Simulation summary

When intermetallic HfNbMo₃ (No. 160) is calculated with DFT (PBEsol), the formation energy is -0.10 eV/atom.
We ran DFT-LDA on Al₄NAs₂P (No. 82) and found that its elastic constant C33 is 140.7 GPa, its elastic constant C44 is 72.76 GPa, its Poisson's ratio (Hill average) is 0.269, its Vickers hardness (empirical estimate) is 8.198 GPa, its longitudinal speed of sound in a polycrystal is 6.985 km/s and its transverse speed of sound in a polycrystal is 3.928 km/s.
When magnesium cadmium zinc oxide (MgCdZn₂O₄) (No. 119) (under biaxial strain of +1% in the (001) plane) is calculated with r2SCAN meta-GGA, the lattice constant a is 4.481 Å, the lattice constant c is 8.590 Å, the density is 6.381 g/cm³, the mean distance to the nearest neighbour is 2.102 Å, the shortest distance from Cd to its first shell of neighbours is 2.241 Å and the longest distance from Cd to its first shell of neighbours is 2.291 Å.
When cadmium indium telluride (No. 87) is calculated with DFT (PBEsol), the formation energy is -0.23 eV/atom.
We ran r2SCAN meta-GGA on intermetallic BaLaCu₂Sn₂ (No. 164) and found that its formation energy is -0.56 eV/atom.
When copper palladium arsenide (CuPdAs) (No. 216) is calculated with HSE06 hybrid DFT, the density of states within about 0.2 eV of the Fermi level is 0.402 states/eV per atom and the mean Fermi velocity is 9.877 10⁵ m/s.
When Eu₂Cu₂SiGe (No. 187) is calculated with WC, the net magnetic moment is 2.19 μB/atom.
We ran vdW-DF-C09 on Ca2ZnO2ClBr (I4mm) and found that its hole mass (harmonic mean over directions) is 0.700 m_e.
We ran optB88-vdW on hafnium tantalum nitride (HfTaN₂) (No. 164) and found that its volume is 11.4 Å³/atom.
We ran PET-OMat-S (machine-learned potential) on intermetallic CoPt₅Fe₂ (No. 139) and found that its formation energy is -0.20 eV/atom.
We ran HSE06+D3(BJ) on Ti₂S₄Br₃Cl (No. 1) and found that its computed band gap is 1.80 eV.
We ran AM05 on Al8NP7 (P-4m2) (remark: doubtful: it includes the strain energy of another functional's geometry) and found that its formation energy is -0.55 eV/atom.
We ran PET-OMat-S (machine-learned potential) on intermetallic CoPt₇ (No. 225) and found that its bulk modulus is 223 GPa.
We ran HSE06 hybrid DFT on zinc tin selenide (Zn₃SnSe₄) (No. 121) (remark: without LO-TO splitting) and found that its highest zone-center phonon frequency is 207 cm-1.
When Na2H2ClF3 (Pm) (+1.5% biaxial strain in the (001) plane) is calculated with DFT (PBEsol), the energy relative to the unstrained cell is 0.754 meV/atom and the mean in-plane stress, positive in tension is 0.546 GPa.
When B₂AsP (No. 115) ((1,1) superlattice) is calculated with BLYP, the mean electronic relative permittivity is 9.263 and the long-wavelength refractive index (mean over directions) is 3.044.
When Li₂RbPS₄ (No. 121) is calculated with DFT (PBEsol), the computed smallest direct gap is 2.305 eV.
We ran LDA+U on silver copper aluminum oxide (AgCuAl₂O₄) (No. 187) ((0001)-plane biaxial strain: -3.6%, cell clamped out of plane) (remark: without LO-TO splitting) and found that its highest zone-center phonon frequency is 893 cm-1.
When magnesium rhodium boride (MgRh₂B₂) (No. 139) (same cell size and shape as MgCo₂B₂) is calculated with DFT (PBEsol), the phonon-limited resistivity at 300 K is 7.2 μΩ cm.
When potassium zinc gold selenide (KZnAuSe₂) (No. 67) is calculated with r2SCAN+D3(BJ), the hole mass (harmonic mean over directions) is 0.355 m_e and the highest zone-centre vibration of the computed cell is 231.4 cm⁻¹.
When magnesium lead tin telluride (MgPb₃Sn₂Te₆) (No. 12) is calculated with PET-OMAD-S (machine-learned potential), the shear modulus (Hill average) is 22.81 GPa, the Young's modulus (Hill average) is 58.37 GPa, the Poisson's ratio (Hill average) is 0.279, the longitudinal speed of sound in a polycrystal is 3.200 km/s, the transverse speed of sound in a polycrystal is 1.770 km/s and the elastic Debye temperature is 186.2 K.
We ran rev-vdW-DF2 on intermetallic PtCuGa (No. 194) and found that its density of states within about 0.2 eV of the Fermi level is 0.297 states/eV per atom.
When Ba₂TlIO₆ (No. 148) is calculated with r2SCAN+D3(BJ), the formation energy is -1.79 eV/atom.
When Ga₂In₂N₃As (No. 8) is calculated with DFT (PBEsol) (remark: without LO-TO splitting), the highest zone-center phonon frequency is 509 cm-1.
When dialuminum trisulfide (No. 12) is calculated with rVV10, the lowest optical phonon at the zone centre (negative if imaginary) is 66.36 cm⁻¹.
We ran HSE06 hybrid DFT on B₄N₂PAs (No. 160) (-1.5% strain applied along the [0001] axis) and found that its computed band gap is 0.80 eV.
When ruthenium germanide (RuGe₂) (No. 12) (-0.5% strain applied along the [100] axis) is calculated with HSE06 hybrid DFT (remark: doubtful), the computed smallest direct gap is 0.551 eV.
When calcium metaniobate (No. 12) (under biaxial strain of +1% in the (001) plane) is calculated with HSE06 hybrid DFT, the computed smallest direct gap is 5.329 eV, the energy relative to the unstrained cell is 1.941 meV/atom and the mean in-plane stress, positive in tension is 2.256 GPa.
We ran MACE-MPA-0 (machine-learned potential) on Pt4Ni6LiAu (I4/mmm) and found that its elastic constant C44 is 98.50 GPa, its Poisson's ratio (Hill average) is 0.307, its longitudinal speed of sound in a polycrystal is 4.370 km/s, its transverse speed of sound in a polycrystal is 2.307 km/s and its elastic Debye temperature is 323.7 K.
When NaScAg2Cl6 (R3) is calculated with r2SCAN meta-GGA, the volume is 23.9 Å³/atom.
When AuGaSe2 (I-42d) is calculated with DFT (PBEsol) (remark: without LO-TO splitting), the highest zone-center phonon frequency is 233 cm-1.
When Y3PdAl5 (P-62m) is calculated with PET-MAD-S 1.6 (machine-learned potential), the bulk modulus is 75 GPa.